Computed values

The point defect V_In× (next to 3 In and 2 Zn) in intermetallic BaZnIn6 (space group #123) (32-atom cell) was studied in r²SCAN+D3(BJ)-ATM, where its electronic density of states near the Fermi level (within about 0.4 eV) equals 0.301 states/eV per atom. Within DFT-LDA, the point defect Al_Mn in cesium manganese arsenide (CsMnAs) (space group #129) (1 in 8) (remark: doubtful: the cell's symmetry or starting geometry may have kept it from a lower structure) is found to have an electronic density of states near the Fermi level (within about 0.4 eV) of 0.443 states/eV per atom, a spin polarization near E_F of -3.08 % and a total magnetic moment per cell of 4.198 Bohr magnetons. Within HSE06 hybrid DFT, the point defect Rh_Ir (next to 12 Ir) in intermetallic Ir3Cu (space group #123) (4.17% Rh) is found to have an electronic density of states near the Fermi level (within about 0.4 eV) of 0.588 states/eV per atom. Cl substituting for B in TaB (space group Cmcm) (12.5% Cl) was studied in SCAN, where its electronic density of states near the Fermi level (within about 0.4 eV) equals 0.306 states/eV per atom. Mg substituting for Ti in HfTiV2Ge2 (space group I4mm) (1 in 5) was studied in DFT (PBEsol), where its electronic density of states near the Fermi level (within about 0.4 eV) equals 0.620 states/eV per atom. The point defect N_i× in gold silicide (Au6Si) (space group #123) (28-atom cell) was studied in DFT (PBEsol), where its electronic density of states near the Fermi level (within about 0.4 eV) equals 0.307 states/eV per atom. Within DFT-LDA, lacunar spinel Mo4AlS8 (space group #216) is found to have an electronic density of states near the Fermi level (within about 0.4 eV) of 0.526 states/eV per atom and a maximum spin magnetic moment on a single atom of 0.001 Bohr magnetons. As substituting for Al in γ-TiAl (space group P4/mmm) (12.5% As) was studied in HSE06 hybrid DFT, where its electronic density of states near the Fermi level (within about 0.4 eV) equals 0.499 states/eV per atom. Within HSE06 hybrid DFT, the point defect V_Sc× (next to 4 Co, 6 Sc and 4 Zn) in intermetallic Sc3CoZn2 (space group #123) (24-atom cell) is found to have an electronic density of states near the Fermi level (within about 0.4 eV) of 0.499 states/eV per atom, a spin polarization near E_F of 12.31 % and a maximum spin magnetic moment on a single atom of 1.614 Bohr magnetons. Pb substituting for Ag (site 2 of 4) in Ag7Cu2 (space group P-3m1) (1 in 28) was studied in optB86b-vdW, where its electronic density of states near the Fermi level (within about 0.4 eV) equals 0.293 states/eV per atom. Within r2SCAN meta-GGA, a neutral Cu vacancy (next to 8 Al and 3 Cu) in Ni2Cu4Al9 (space group P-3m1) (45-atom cell) is found to have an electronic density of states near the Fermi level (within about 0.4 eV) of 0.210 states/eV per atom. A neutral S interstitial in Ta2W2SSe7 (space group P3m1) (36-atom cell) was studied in MS-B86bl, where its electronic density of states near the Fermi level (within about 0.4 eV) equals 0.366 states/eV per atom. The point defect Mg_Mn in full-Heusler Co2MnGa (1 in 8) was studied in DFT (PBEsol), where its electronic density of states near the Fermi level (within about 0.4 eV) equals 0.741 states/eV per atom, its spin polarization near E_F equals 54.03 %, its total magnetic moment per cell equals 27.68 Bohr magnetons and its maximum spin magnetic moment on a single atom equals 2.695 Bohr magnetons. Within HSE06 hybrid DFT, the point defect Ag_Pd (site 3 of 3) in intermetallic Y3Pd2Cu (space group #164) (1 in 12) is found to have an electronic density of states near the Fermi level (within about 0.4 eV) of 0.554 states/eV per atom. The point defect Pt_Ag in intermetallic PdAu4Ag4 (space group #139) (1 in 12) was studied in DFT (PBEsol), where its electronic density of states near the Fermi level (within about 0.4 eV) equals 0.309 states/eV per atom. Within r²SCAN+SOC, the point defect Ir_Pt (6-fold site) in strontium platinum boride (SrPt4B) (space group #191) (1 in 24) is found to have an electronic density of states near the Fermi level (within about 0.4 eV) of 0.523 states/eV per atom. The point defect Ta_Nb (site 2 of 2) in Nb2W2S5Te3 (space group #156) (1 in 6) was studied in r2SCAN meta-GGA, where its electronic density of states near the Fermi level (within about 0.4 eV) equals 0.448 states/eV per atom. The point defect W_Al× (site 2 of 3) in intermetallic WAl3 (space group #25) (32-atom cell) was studied in HSE06 hybrid DFT, where its electronic density of states near the Fermi level (within about 0.4 eV) equals 0.283 states/eV per atom. A neutral Fe vacancy (3-fold site) in Fe2SnBiO6 (space group R3) (40-atom cell) was studied in DFT (PBEsol) (remark: not the ground state), where its electronic density of states near the Fermi level (within about 0.4 eV) equals 0.383 states/eV per atom, its spin polarization near E_F equals -64.19 %, its total magnetic moment per cell equals 33.98 Bohr magnetons and its maximum spin magnetic moment on a single atom equals 3.751 Bohr magnetons. Within DFT (PBEsol), intermetallic Nb2CrMn (space group #225) is found to have an electronic density of states near the Fermi level (within about 0.4 eV) of 0.765 states/eV per atom. MgPd4As2 (space group P1) was studied in DFT-LDA, where its electronic density of states near the Fermi level (within about 0.4 eV) equals 0.403 states/eV per atom. The point defect Bi_Ga in β-GaTe (1 in 16) was studied in HSE06+D3(BJ), where its electronic density of states near the Fermi level (within about 0.4 eV) equals 0.007 states/eV per atom. The point defect V_Ti× in titanium platinum telluride (TiPtTe4) (space group #164) (24-atom cell) was studied in optB88-vdW, where its electronic density of states near the Fermi level (within about 0.4 eV) equals 0.439 states/eV per atom. Within DFT (PBEsol), the point defect Hf_Ti in titanium tantalum nickel silicide (TiTa2NiSi4) (space group #25) (1 in 4) is found to have an electronic density of states near the Fermi level (within about 0.4 eV) of 0.569 states/eV per atom. The point defect Y_Au in fcc Au (1 in 27) was studied in DFT-LDA, where its electronic density of states near the Fermi level (within about 0.4 eV) equals 0.333 states/eV per atom. Within HSE06 hybrid DFT, Y6Sb2As3Te (space group #2) is found to have an electronic density of states near the Fermi level (within about 0.4 eV) of 0.179 states/eV per atom. The point defect Ta_Ru× in intermetallic TaRu2Pt (space group #123) (32-atom cell) was studied in DFT (PBEsol), where its electronic density of states near the Fermi level (within about 0.4 eV) equals 0.739 states/eV per atom. niobium nickel silicide (NbNi9Si2) (space group #123) was studied in optB86b-vdW, where its electronic density of states near the Fermi level (within about 0.4 eV) equals 0.531 states/eV per atom. Within MS-B86bl, CaRu2Ga3 (space group Cmcm) is found to have an electronic density of states near the Fermi level (within about 0.4 eV) of 0.548 states/eV per atom. Within DFT (PBEsol), a neutral Ti vacancy (next to 3 Cu and 5 Ru) in Ti2Ta2Ru3Cu (space group R3m) (32-atom cell) is found to have an electronic density of states near the Fermi level (within about 0.4 eV) of 0.549 states/eV per atom. The point defect Pd_Sc× (site 1 of 3) in intermetallic Sc5PdNi4 (space group #123) (40-atom cell) was studied in r²SCAN+rVV10, where its electronic density of states near the Fermi level (within about 0.4 eV) equals 0.637 states/eV per atom. Within HSE06 hybrid DFT, the point defect W_Mo in intermetallic V3Mo (space group #225) (1 in 8) is found to have an electronic density of states near the Fermi level (within about 0.4 eV) of 1.104 states/eV per atom.